Computed values

Sc₂GaF₉ in P-3m1 was studied in LDA, where its shear modulus (Hill average) equals 44.31 GPa, its Young's modulus (Hill average) equals 118.1 GPa, its highest zone-centre vibration of the computed cell equals 707.7 cm⁻¹, its Poisson's ratio (Hill average) equals 0.333, its longitudinal speed of sound in a polycrystal equals 7.534 km/s and its transverse speed of sound in a polycrystal equals 3.774 km/s.
Sr₆Pt₂Au in P-31m was studied in PET-MAD-S 1.6 (machine-learned potential), where its shear modulus (Hill average) equals 12.51 GPa, its Young's modulus (Hill average) equals 32.55 GPa, its elastic constant C11 equals 43.84 GPa, its elastic constant C12 equals 19.86 GPa, its elastic constant C13 equals 19.45 GPa and its elastic constant C33 equals 40.68 GPa.
Within PBEsol, PdAg₂F₅ in C2/c is found to have a shear modulus (Hill average) of 10.96 GPa, a Young's modulus (Hill average) of 30.85 GPa, a Poisson's ratio (Hill average) of 0.407, a longitudinal speed of sound in a polycrystal of 3.375 km/s, a transverse speed of sound in a polycrystal of 1.338 km/s and an elastic Debye temperature of 186.7 K.
Within PET-MAD-S 1.6 (machine-learned potential), In4Ag3AuAs8 in P-1 (remark: doubtful: it relaxed to a cell whose proportions differ from the given one's by over 8%) is found to have a shear modulus (Hill average) of 18.69 GPa, a Young's modulus (Hill average) of 48.93 GPa, a highest zone-centre vibration of the computed cell of 256.7 cm⁻¹, an energy of mixing from InAuAs2 and InAgAs2 in the C2/m structure of -2.627 meV/atom, a Poisson's ratio (Hill average) of 0.309 and a longitudinal speed of sound in a polycrystal of 3.070 km/s.
CrMo3Fe16Rh4 in P-43m was studied in MACE-MPA-0 (machine-learned potential), where its shear modulus (Hill average) equals 111.8 GPa, its Young's modulus (Hill average) equals 284.0 GPa, its highest zone-centre vibration of the computed cell equals 296.6 cm⁻¹, its energy of mixing from CrFe4Rh and MoFe4Rh in the F-43m structure equals 2.598 meV/atom, its Poisson's ratio (Hill average) equals 0.270 and its longitudinal speed of sound in a polycrystal equals 6.171 km/s.
MnFe₂PdNi₂ in P4/mmm was studied in SevenNet-0 (machine-learned potential), where its shear modulus (Hill average) equals 56.57 GPa, its Young's modulus (Hill average) equals 148.6 GPa, its elastic constant C11 equals 189.0 GPa, its elastic constant C12 equals 44.08 GPa, its elastic constant C13 equals 133.7 GPa and its elastic constant C33 equals 347.9 GPa.
SnPbGe6Se6Te2 in Pm was studied in MACE-MPA-0 (machine-learned potential), where its shear modulus (Hill average) equals 11.57 GPa, its Young's modulus (Hill average) equals 30.63 GPa, its highest zone-centre vibration of the computed cell equals 186.2 cm⁻¹, its Poisson's ratio (Hill average) equals 0.324, its longitudinal speed of sound in a polycrystal equals 2.737 km/s and its transverse speed of sound in a polycrystal equals 1.397 km/s.
Within PET-OMAD-S (machine-learned potential), Ba₃Pt₄Sn₄ in I-43m is found to have a shear modulus (Hill average) of 21.88 GPa, a Young's modulus (Hill average) of 59.38 GPa, an elastic constant C11 of 104.5 GPa, an elastic constant C12 of 51.67 GPa, an elastic constant C44 of 19.28 GPa and a Poisson's ratio (Hill average) of 0.357.
Within PBEsol, In₃AlP₂Sb₂ in Cmm2 is found to have a shear modulus (Hill average) of 26.39 GPa, a Young's modulus (Hill average) of 68.32 GPa, a highest zone-centre vibration of the computed cell of 364.6 cm⁻¹, a Poisson's ratio (Hill average) of 0.294, a Vickers hardness (empirical estimate) of 3.985 GPa and a longitudinal speed of sound in a polycrystal of 4.273 km/s.
Zr₄Pt₄SiGe₃ in Pm was studied in PET-OMat-S (machine-learned potential), where its shear modulus (Hill average) equals 77.19 GPa, its Young's modulus (Hill average) equals 200.8 GPa, its highest zone-centre vibration of the computed cell equals 353.2 cm⁻¹, its energy of mixing from ZrPtSi and ZrPtGe in the Pnma structure equals -2.210 meV/atom, its Poisson's ratio (Hill average) equals 0.300 and its longitudinal speed of sound in a polycrystal equals 4.914 km/s.
YZr₄N₄ in I4/m was studied in PET-OMAD-S (machine-learned potential), where its shear modulus (Hill average) equals 120.6 GPa, its Young's modulus (Hill average) equals 298.5 GPa, its elastic constant C11 equals 369.5 GPa, its elastic constant C12 equals 109.6 GPa, its elastic constant C13 equals 77.36 GPa and its elastic constant C33 equals 441.4 GPa.
SrHOBr in P6₃mc was studied in SevenNet-0 (machine-learned potential), where its shear modulus (Hill average) equals 13.54 GPa, its Young's modulus (Hill average) equals 35.55 GPa, its elastic constant C11 equals 59.74 GPa, its elastic constant C12 equals 24.47 GPa, its elastic constant C13 equals 17.73 GPa and its elastic constant C33 equals 48.39 GPa.
Mg₂Y₂AgAu₃ in I4mm was studied in MACE-MPA-0 (machine-learned potential), where its shear modulus (Hill average) equals 27.92 GPa, its Young's modulus (Hill average) equals 72.66 GPa, its highest zone-centre vibration of the computed cell equals 206.1 cm⁻¹, its energy of mixing from MgYAu2 and MgYAg2 in the P4/mmm structure equals -7.348 meV/atom, its Poisson's ratio (Hill average) equals 0.301 and its longitudinal speed of sound in a polycrystal equals 3.276 km/s.
Within SevenNet-0 (machine-learned potential), alpha-AgGaO₂ in R-3m is found to have a shear modulus (Hill average) of 39.29 GPa, a Young's modulus (Hill average) of 106.9 GPa, an elastic constant C11 of 196.9 GPa, an elastic constant C12 of 80.20 GPa, an elastic constant C13 of 69.76 GPa and an elastic constant C33 of 342.2 GPa.
Within PET-OMat-S (machine-learned potential), TiNb₃Si₂ in Fmm2 is found to have a shear modulus (Hill average) of 89.36 GPa, a Young's modulus (Hill average) of 228.2 GPa, a highest zone-centre vibration of the computed cell of 403.7 cm⁻¹, an energy of mixing from Ti2Si and Nb2Si in the I4/mcm structure of 1.495 meV/atom, a Poisson's ratio (Hill average) of 0.277 and a longitudinal speed of sound in a polycrystal of 6.677 km/s.
Ta₂TiNb₃W₈Cr₂ in Pm was studied in PET-OMat-S (machine-learned potential), where its shear modulus (Hill average) equals 74.58 GPa, its Young's modulus (Hill average) equals 202.2 GPa, its highest zone-centre vibration of the computed cell equals 273.1 cm⁻¹, its energy of mixing from TaNb2W4Cr and TaTi2W4Cr in the R-3m structure equals -3.799 meV/atom, its Poisson's ratio (Hill average) equals 0.356 and its longitudinal speed of sound in a polycrystal equals 4.800 km/s.
Fe3PdPt3Ni2 in Cm was studied in EAM (force field), where its shear modulus (Hill average) equals 44.52 GPa, its Young's modulus (Hill average) equals 123.9 GPa, its highest zone-centre vibration of the computed cell equals 253.8 cm⁻¹, its energy of mixing from Fe3Pt4Ni2 and Fe3Pd4Ni2 in the C2/m structure equals 15.32 meV/atom, its Poisson's ratio (Hill average) equals 0.392 and its longitudinal speed of sound in a polycrystal equals 4.178 km/s.
MgHgZn₂Se₃S in Cm was studied in SevenNet-l3i5 (machine-learned potential), where its shear modulus (Hill average) equals 17.35 GPa, its Young's modulus (Hill average) equals 46.70 GPa, its highest zone-centre vibration of the computed cell equals 326.9 cm⁻¹, its energy of mixing from MgHgZn2Se4 and MgHgZn2S4 in the Cm structure equals -9.039 meV/atom, its Poisson's ratio (Hill average) equals 0.346 and its longitudinal speed of sound in a polycrystal equals 3.790 km/s.
MoRu₂Al in P4/mmm was studied in PET-OMat-S (machine-learned potential), where its shear modulus (Hill average) equals 113.9 GPa, its Young's modulus (Hill average) equals 295.0 GPa, its elastic constant C11 equals 336.6 GPa, its elastic constant C12 equals 189.7 GPa, its elastic constant C13 equals 187.7 GPa and its elastic constant C33 equals 350.6 GPa.
YNb2B6 in P6/mmm was studied in PET-OMat-S (machine-learned potential), where its shear modulus (Hill average) equals 204.0 GPa, its Young's modulus (Hill average) equals 471.3 GPa, its elastic constant C11 equals 520.7 GPa, its elastic constant C12 equals 39.49 GPa, its elastic constant C13 equals 140.8 GPa and its elastic constant C33 equals 370.8 GPa.
Within PET-OMat-S (machine-learned potential), Sc₈As₃Se₄ in C2/m is found to have a shear modulus (Hill average) of 44.24 GPa, a Young's modulus (Hill average) of 111.2 GPa and a Poisson's ratio (Hill average) of 0.257.
Within EAM (force field), CoNi₂CuPt in C2 is found to have a shear modulus (Hill average) of 65.47 GPa, a Young's modulus (Hill average) of 176.1 GPa, a highest zone-centre vibration of the computed cell of 294.9 cm⁻¹, an energy of mixing from CoNi2Cu2 and CoNi2Pt2 in the Imm2 structure of -31.22 meV/atom, a Poisson's ratio (Hill average) of 0.345 and a longitudinal speed of sound in a polycrystal of 4.691 km/s.
In₃Ga₃PAs₅ in P1 was studied in SevenNet-0 (machine-learned potential), where its shear modulus (Hill average) equals 22.26 GPa, its Young's modulus (Hill average) equals 58.36 GPa, its highest zone-centre vibration of the computed cell equals 305.7 cm⁻¹, its energy of mixing from Ga6PAs5 and In6PAs5 in the Cm structure equals 14.01 meV/atom, its Poisson's ratio (Hill average) equals 0.311 and its Vickers hardness (empirical estimate) equals 3.361 GPa.
Cd3ZnS2Te2 in P3m1 was studied in MACE-MPA-0+D3(BJ) (machine-learned potential), where its shear modulus (Hill average) equals 13.15 GPa, its Young's modulus (Hill average) equals 36.11 GPa, its elastic constant C11 equals 63.96 GPa, its elastic constant C12 equals 38.92 GPa, its elastic constant C13 equals 33.99 GPa and its elastic constant C33 equals 84.49 GPa.